Simulation summary

Crystal, Case, Functional, Remark, Result
H-for-N substitution at the (11-20) 180° domain wall of wurtzite-structure AlN, "the armchair inversion boundary, charge +2, one defect per 107 Å² of wall, wall moving held flat", r2SCAN on r2SCAN+rVV10 geometries, "not checked against measurements; uncorrected for its images' field, which can attract the wall", barrier for the wall to step through the defect (easier direction) 1.747 eV; barrier for the wall to step through the defect (harder direction) 1.747 eV; highest overall climb for the wall to pass the defect (easier direction) 2.427 eV; highest overall climb for the wall to pass the defect (harder direction) 2.428 eV
B in place of Al paired with O in place of N at the 180° domain wall on (10-10) in wurtzite AlN, "the zigzag inversion boundary IDB*, charge +1, defect at (0.333, 0.667, 0) and (0.333, 0.667, -0.5) of the non-polar parent's cell, one defect per 93 Å² of wall, wall moving held flat", PBEsol on r2SCAN+rVV10 geometries, "not checked against measurements; uncorrected for its images' field, which can attract the wall", barrier for the wall to step through the defect (easier direction) 1.983 eV; barrier for the wall to step through the defect (harder direction) 2.111 eV; highest overall climb for the wall to pass the defect (easier direction) 2.868 eV; highest overall climb for the wall to pass the defect (harder direction) 3.311 eV
Nd in place of Li at the 180° domain wall on (11-20) in R3c LiNbO3, "the Y wall, charge +2, defect at (0.25, 0.25, 0.25) of the non-polar parent's rhombohedral cell, one defect per 82 Å² of wall", HSE06 on r2SCAN+rVV10 geometries, "not checked against measurements; uncorrected for its images' field, which can attract the wall", barrier for the wall to step through the defect (easier direction) 0.015 eV; barrier for the wall to step through the defect (harder direction) 0.035 eV; highest overall climb for the wall to pass the defect (easier direction) 0.277 eV; highest overall climb for the wall to pass the defect (harder direction) 0.277 eV
substitutional nitrogen at the O site in the 180° polarization domain wall lying on (100) in Pca2_1 Hf0.5Zr0.5O2, "with the tetragonal pattern kept and the polar layers in register, cations ordered in planes that alternate along c, charge -1, defect at (0.25, 0.75, 0.25) of the non-polar parent's cell, 3-fold O site, one defect per 51 Å² of wall, wall moving with oxygen staying in its cation tetrahedron", HSE06 on r2SCAN+rVV10 geometries, "not checked against measurements; the fixed cell favours places midway through a step; depends on the cell's width; uncorrected for its images' field, which can attract the wall", barrier for the wall to step through the defect (easier direction) 0.210 eV; barrier for the wall to step through the defect (harder direction) 0.323 eV; highest overall climb for the wall to pass the defect (easier direction) 0.351 eV; highest overall climb for the wall to pass the defect (harder direction) 0.386 eV
substitutional Zr atom occupying the Nb site at the (11-20) wall between 180° domains in R3c LiNbO3, "the Y wall, charge -1, defect at (0, 0, 0) of the non-polar parent's rhombohedral cell, one defect per 82 Å² of wall", HSE06 on r2SCAN+rVV10 geometries, "not checked against measurements; uncorrected for its images' field, which can attract the wall", barrier for the wall to step through the defect (easier direction) 0.099 eV; barrier for the wall to step through the defect (harder direction) 0.099 eV; highest overall climb for the wall to pass the defect (easier direction) 0.299 eV; highest overall climb for the wall to pass the defect (harder direction) 0.301 eV
H⁺ bound to O at the 180° (100) domain wall in orthorhombic Pca2_1 HfO2, "with the tetragonal pattern kept and the polar layers in register, charge +1, defect at (0.25, 0.75, 0.25) of the non-polar parent's cell, 3-fold O site, one defect per 51 Å² of wall, wall moving with oxygen staying in its cation tetrahedron", HSE06 on r2SCAN+rVV10 geometries, "not checked against measurements; the fixed cell favours places midway through a step; depends on the cell's width; a lower path may be missing; uncorrected for its images' field, which can attract the wall", barrier for the wall to step through the defect (easier direction) 0.598 eV; barrier for the wall to step through the defect (harder direction) 0.705 eV; highest overall climb for the wall to pass the defect (easier direction) 0.703 eV; highest overall climb for the wall to pass the defect (harder direction) 0.715 eV
Al in place of Hf paired with a vacancy of O at the 180° domain wall on (010) in polar orthorhombic (Pca21) HfO2, "with the tetragonal pattern reversed and the polar layers in register, which is locally Pbca, charge +1, defect at (0, 0, 0) and (0.25, -0.25, -0.25) of the non-polar parent's cell, 3-fold O site, one defect per 53 Å² of wall, wall moving with oxygen staying in its cation tetrahedron", LDA on r2SCAN+rVV10 geometries, "not checked against measurements; uncorrected for its images' field, which can attract the wall", barrier for the wall to step through the defect (easier direction) 0.940 eV; barrier for the wall to step through the defect (harder direction) 1.090 eV; highest overall climb for the wall to pass the defect (easier direction) 1.984 eV; highest overall climb for the wall to pass the defect (harder direction) 2.249 eV
substitutional zirconium at the Hf site in the 180° polarization domain wall lying on (010) in Pca2_1 HfO2, "with the tetragonal pattern reversed and the polar layers in register, which is locally Pbca, at -2% biaxial strain across the polar axis, charge 0, defect at (0, 0, 0) of the non-polar parent's cell, one defect per 52 Å² of wall, wall moving with oxygen crossing the cation plane", PBEsol on r2SCAN+rVV10 geometries, not checked against measurements, barrier for the wall to step through the defect (easier direction) 0.723 eV; barrier for the wall to step through the defect (harder direction) 0.731 eV; highest overall climb for the wall to pass the defect (easier direction) 0.733 eV; highest overall climb for the wall to pass the defect (harder direction) 0.733 eV; barrier for the same area of wall without the defect 0.724 eV
polar orthorhombic Pca2₁ ZrO2 with Y on an Zr site paired with a vacant O site at the 180° domain wall on (010), "with the tetragonal pattern reversed and the polar layers in register, which is locally Pbca, charge +1, defect at (0, 0, 0) and (0.25, -0.25, -0.25) of the non-polar parent's cell, 3-fold O site, one defect per 54 Å² of wall, wall moving with oxygen crossing the cation plane", r2SCAN on r2SCAN+rVV10 geometries, "not checked against measurements; the defect partly reverses its neighbours; the defect changes its form as the wall passes; a layer can be half reversed, so the wall's places are only nominal; a lower path may be missing; uncorrected for its images' field, which can attract the wall", barrier for the wall to step through the defect (easier direction) 1.008 eV; barrier for the wall to step through the defect (harder direction) 1.227 eV; highest overall climb for the wall to pass the defect (easier direction) 1.283 eV; highest overall climb for the wall to pass the defect (harder direction) 1.420 eV
substitutional lanthanum at the Hf site in the 180° polarization domain wall lying on (010) in Pca2_1 HfO2, "with the tetragonal pattern reversed and the polar layers in register, which is locally Pbca, charge -1, defect at (0, 0, 0) of the non-polar parent's cell, one defect per 53 Å² of wall, wall moving with oxygen crossing the cation plane", HSE06 on r2SCAN+rVV10 geometries, "not checked against measurements; uncorrected for its images' field, which can attract the wall", barrier for the wall to step through the defect (easier direction) 0.945 eV; barrier for the wall to step through the defect (harder direction) 1.017 eV; highest overall climb for the wall to pass the defect (easier direction) 1.045 eV; highest overall climb for the wall to pass the defect (harder direction) 1.123 eV
Hf-for-Al substitution at the (21-30) 180° domain wall of wurtzite-structure AlN, "an IDB* with a kink every 2½ cells, whose step moves those kinks, at -2% biaxial strain across the polar axis, charge +1, one defect per 81 Å² of wall", HSE06 on r2SCAN+rVV10 geometries, "not checked against measurements; uncorrected for its images' field, which can attract the wall", barrier for the wall to step through the defect (easier direction) 0.944 eV; barrier for the wall to step through the defect (harder direction) 0.958 eV; highest overall climb for the wall to pass the defect (easier direction) 1.334 eV; highest overall climb for the wall to pass the defect (harder direction) 1.354 eV
Ta in place of Ga at the 180° domain wall on (21-30) in wurtzite GaN, "an IDB* with a kink every 2½ cells, whose step moves those kinks, charge +2, one defect per 87 Å² of wall", PBEsol on r2SCAN+rVV10 geometries, "not checked against measurements; uncorrected for its images' field, which can attract the wall", barrier for the wall to step through the defect (easier direction) 0.652 eV; barrier for the wall to step through the defect (harder direction) 0.656 eV; highest overall climb for the wall to pass the defect (easier direction) 1.294 eV; highest overall climb for the wall to pass the defect (harder direction) 1.294 eV
polar orthorhombic Pca2₁ HfO2 with Y on an Hf site paired with a vacant O site at the 180° domain wall on (110), "with the tetragonal pattern reversed and the polar layers in register, charge +1, defect at (0, 0, 0) and (0.25, -0.25, 0.25) of the non-polar parent's cell, 3-fold O site, one defect per 73 Å² of wall, wall moving with oxygen crossing the cation plane", r2SCAN on r2SCAN+rVV10 geometries, "not checked against measurements; depends on the cell's width; an upper bound; uncorrected for its images' field, which can attract the wall", barrier for the wall to step through the defect (easier direction) 0.165 eV; barrier for the wall to step through the defect (harder direction) 1.201 eV; highest overall climb for the wall to pass the defect (easier direction) 1.393 eV; highest overall climb for the wall to pass the defect (harder direction) 1.395 eV
Ge in place of Al at the 180° domain wall on (21-30) in wurtzite AlN, "an IDB* with a kink every 2½ cells, whose step moves those kinks, charge +1, one defect per 82 Å² of wall", r2SCAN on r2SCAN+rVV10 geometries, "not checked against measurements; uncorrected for its images' field, which can attract the wall", barrier for the wall to step through the defect (easier direction) 1.246 eV; barrier for the wall to step through the defect (harder direction) 1.248 eV; highest overall climb for the wall to pass the defect (easier direction) 1.330 eV; highest overall climb for the wall to pass the defect (harder direction) 1.335 eV
substitutional scandium at the Hf site in the 180° polarization domain wall lying on (010) in Pca2_1 HfO2, "with the tetragonal pattern reversed and the polar layers in register, which is locally Pbca, charge -1, defect at (0, 0, 0) of the non-polar parent's cell, one defect per 53 Å² of wall, wall moving with oxygen crossing the cation plane", HSE06 on r2SCAN+rVV10 geometries, "not checked against measurements; uncorrected for its images' field, which can attract the wall", barrier for the wall to step through the defect (easier direction) 1.017 eV; barrier for the wall to step through the defect (harder direction) 1.018 eV; highest overall climb for the wall to pass the defect (easier direction) 1.017 eV; highest overall climb for the wall to pass the defect (harder direction) 1.018 eV
substitutional gadolinium at the Hf site in the 180° polarization domain wall lying on (010) in Pca2_1 Hf0.5Zr0.5O2, "with the tetragonal pattern reversed and the polar layers in register, which is locally Pbca, cations ordered in planes that alternate along c, charge -1, defect at (0, 0, 0) of the non-polar parent's cell, one defect per 53 Å² of wall, wall moving with oxygen crossing the cation plane", r2SCAN+rVV10, "not checked against measurements; uncorrected for its images' field, which can attract the wall", barrier for the wall to step through the defect (easier direction) 0.801 eV; barrier for the wall to step through the defect (harder direction) 0.857 eV; highest overall climb for the wall to pass the defect (easier direction) 0.814 eV; highest overall climb for the wall to pass the defect (harder direction) 0.865 eV
W in place of Hf at the 180° domain wall on (010) in polar orthorhombic (Pca21) Hf0.5Zr0.5O2, "with the tetragonal pattern kept and the polar layers in register, cations ordered in planes that alternate along c, charge +2, defect at (0, 0, 0) of the non-polar parent's cell, one defect per 53 Å² of wall, wall moving with oxygen staying in its cation tetrahedron", r2SCAN+rVV10, "not checked against measurements; the wall slides freely from some places; uncorrected for its images' field, which can attract the wall", barrier for the wall to step through the defect (easier direction) 0.327 eV; barrier for the wall to step through the defect (harder direction) 0.617 eV; highest overall climb for the wall to pass the defect (easier direction) 0.766 eV; highest overall climb for the wall to pass the defect (harder direction) 0.766 eV
tetragonal PbTiO3 with Zr replacing Ti at the 180° domain wall on (100), "with a and b clamped to SrTiO3, charge 0, defect at (0.5, 0.5, 0.5) of the non-polar parent's cell, one defect per 65 Å² of wall, wall moving held flat", LDA on r2SCAN+rVV10 geometries, not checked against measurements; may not be converged with the cell's length, barrier for the wall to step through the defect (easier direction) 0.264 eV; barrier for the wall to step through the defect (harder direction) 0.265 eV; highest overall climb for the wall to pass the defect (easier direction) 0.443 eV; highest overall climb for the wall to pass the defect (harder direction) 0.445 eV; barrier for the same area of wall without the defect 0.360 eV
Na in place of Pb at the 180° domain wall on (100) in tetragonal PbTiO3, "with a and b clamped to SrTiO3, charge -1, defect at (0, 0, 0) of the non-polar parent's cell, one defect per 65 Å² of wall, wall moving held flat", LDA on r2SCAN+rVV10 geometries, "not checked against measurements; uncorrected for its images' field, which can attract the wall; may not be converged with the cell's length", barrier for the wall to step through the defect (easier direction) 0.297 eV; barrier for the wall to step through the defect (harder direction) 0.390 eV; highest overall climb for the wall to pass the defect (easier direction) 0.464 eV; highest overall climb for the wall to pass the defect (harder direction) 0.465 eV
Gd in place of Al at the 180° domain wall on (21-30) in wurtzite AlN, "an IDB* with a kink every 2½ cells, whose step moves those kinks, charge 0, one defect per 82 Å² of wall", r2SCAN+rVV10, not checked against measurements, barrier for the wall to step through the defect (easier direction) 0.791 eV; barrier for the wall to step through the defect (harder direction) 0.830 eV; highest overall climb for the wall to pass the defect (easier direction) 1.174 eV; highest overall climb for the wall to pass the defect (harder direction) 1.202 eV; barrier for the same area of wall without the defect 1.025 eV
Hf in place of Ti at the 180° domain wall on (100) in tetragonal PbTiO3, "with a and b clamped to SrTiO3, charge 0, defect at (0.5, 0.5, 0.5) of the non-polar parent's cell, one defect per 65 Å² of wall, wall moving held flat", LDA on r2SCAN+rVV10 geometries, not checked against measurements; may not be converged with the cell's length, barrier for the wall to step through the defect (easier direction) 0.250 eV; barrier for the wall to step through the defect (harder direction) 0.251 eV; highest overall climb for the wall to pass the defect (easier direction) 0.443 eV; highest overall climb for the wall to pass the defect (harder direction) 0.444 eV; barrier for the same area of wall without the defect 0.360 eV
substitutional tantalum at the Hf site in the 180° polarization domain wall lying on (010) in Pca2_1 Hf0.5Zr0.5O2, "with the tetragonal pattern kept and the polar layers in register, cations ordered in planes that alternate along c, charge +1, defect at (0, 0, 0) of the non-polar parent's cell, one defect per 53 Å² of wall, wall moving with oxygen staying in its cation tetrahedron", r2SCAN on r2SCAN+rVV10 geometries, "not checked against measurements; uncorrected for its images' field, which can attract the wall", barrier for the wall to step through the defect (easier direction) 0.285 eV; barrier for the wall to step through the defect (harder direction) 0.344 eV; highest overall climb for the wall to pass the defect (easier direction) 0.356 eV; highest overall climb for the wall to pass the defect (harder direction) 0.356 eV
Zr in place of Al at the 180° domain wall on (11-20) in wurtzite AlN, "the armchair inversion boundary, charge +1, one defect per 107 Å² of wall, wall moving held flat", LDA on r2SCAN+rVV10 geometries, "not checked against measurements; uncorrected for its images' field, which can attract the wall", barrier for the wall to step through the defect (easier direction) 1.647 eV; barrier for the wall to step through the defect (harder direction) 1.647 eV; highest overall climb for the wall to pass the defect (easier direction) 2.027 eV; highest overall climb for the wall to pass the defect (harder direction) 2.027 eV
a proton bound to O at the 180° domain wall on (100) in polar orthorhombic (Pca21) Hf0.5Zr0.5O2, "with the tetragonal pattern kept and the polar layers in register, cations ordered in planes that alternate along c, charge +1, defect at (0.25, 0.75, 0.25) of the non-polar parent's cell, 3-fold O site, one defect per 51 Å² of wall, wall moving with oxygen staying in its cation tetrahedron", PBEsol on r2SCAN+rVV10 geometries, "not checked against measurements; the fixed cell favours places midway through a step; depends on the cell's width; a lower path may be missing; uncorrected for its images' field, which can attract the wall", barrier for the wall to step through the defect (easier direction) 0.523 eV; barrier for the wall to step through the defect (harder direction) 0.557 eV; highest overall climb for the wall to pass the defect (easier direction) 0.548 eV; highest overall climb for the wall to pass the defect (harder direction) 0.557 eV